crystal  symmetry  theory  energy relative to the composition-weighted average of Cd₅ZnSe₃Te₃ and Hg₅ZnSe₃Te₃ in their Cm forms [meV atom⁻¹]
CdHg₄ZnSe₃Te₃  Cm  r²SCAN  -3.374